Hg4SrAs2 (R-3m); MS-B86bl; average DOS within approximately ±0.4 eV of the Fermi level 0.325 states/eV per atom
ordered TaTeSe$_{1.5}$S$_{1.5}$ (#5), 2 + 2 superlattice; PBEsol; average DOS within approximately ±0.4 eV of the Fermi level 0.319 states/eV per atom
B2 PdAl (#221); LDA; average DOS within approximately ±0.4 eV of the Fermi level 0.317 states/eV per atom
Ru2SiGe (R-3m), 4 + 4 superlattice; PBEsol; average DOS within approximately ±0.4 eV of the Fermi level 0.209 states/eV per atom
HfRhPdAg (#47); SCAN; average DOS within approximately ±0.4 eV of the Fermi level 0.239 states/eV per atom
Cr$_{2}$Co (#227); PBEsol; average DOS within approximately ±0.4 eV of the Fermi level 1.101 states/eV per atom
NbMo$_{2}$Co$_{3}$ (#187); LDA; average DOS within approximately ±0.4 eV of the Fermi level 1.190 states/eV per atom; spin polarization ratio near the Fermi energy -6.57 %; maximum local spin moment 0.441 μ_B
TaTi (#187), 3 + 3 superlattice; vdW-DF-C09; average DOS within approximately ±0.4 eV of the Fermi level 1.347 states/eV per atom
VPt (P4/mmm); TM; average DOS within approximately ±0.4 eV of the Fermi level 0.799 states/eV per atom
ZrNbC (#156), 1 + 1 superlattice; rSCAN; average DOS within approximately ±0.4 eV of the Fermi level 0.769 states/eV per atom
Zr$_{6}$Al$_{2}$BC (#225), 1 + 1 superlattice; PBEsol (remark: doubtful: the average over energy may be far from the value at the Fermi level itself, and can even change the other way); average DOS within approximately ±0.4 eV of the Fermi level 0.483 states/eV per atom
rock-salt VC (Fm-3m); PBEsol; average DOS within approximately ±0.4 eV of the Fermi level 0.545 states/eV per atom
B2 CoFe (Pm-3m); LDA; average DOS within approximately ±0.4 eV of the Fermi level 1.017 states/eV per atom; spin polarization ratio near the Fermi energy -65.06 %; maximum local spin moment 2.626 μ_B; vs measured: ordered moment 2.9 μB (for Fe, ordered alloy, neutron diffraction and magnetometer)
CrC (#194); r²SCAN-L; average DOS within approximately ±0.4 eV of the Fermi level 0.593 states/eV per atom
ordered Hf$_{0.5}$Zr$_{0.5}$I$_{2}$Cl (#5), 1 + 1 superlattice; optPBE-vdW (remark: doubtful); average DOS within approximately ±0.4 eV of the Fermi level 0.540 states/eV per atom
Hf$_{3}$Ti$_{3}$Te$_{4}$Se$_{2}$ (#155), 1 + 1 superlattice; r2SCAN; average DOS within approximately ±0.4 eV of the Fermi level 0.292 states/eV per atom